Calculated properties

r²SCAN+rVV10 run on amorphous SiO2 with 4.1 OH per nm², reaction O-H* + WF6 → O-WF5* + HF (first ligand exchange), 1.45 nm² cell (remark: one patch of a glass that a learned potential made) finished: zero-point correction to the barrier height measured from the adsorbed reactants = -0.01 eV, ZPE(TS) − ZPE(separated reactants) = -0.01 eV, ZPE contribution to the adsorption energy of the intact reactant = 0.00 eV, ZPE(separated products) − ZPE(separated reactants) = -0.10 eV
LAK on r²SCAN geometries run on melt-quenched amorphous InGaZnO4 (quench rate 3 K/ps), Zn atom (bonded to 4 O; 2.99 Å from the defect) at an O vacancy (charge +2; the missing O was bonded to 1 In, 1 Ga and 2 Zn; nearest metals Zn at 2.1 Å, Zn at 2.3 Å, In at 2.5 Å, Zn at 3.0 Å and Ga at 3.1 Å) (remark: such values missed their lab check; a learned potential made the glass; includes a lasting rearrangement of the glass) finished: ⁶⁷Zn quadrupole coupling C_Q (eQV_zz/h) = -19.2 MHz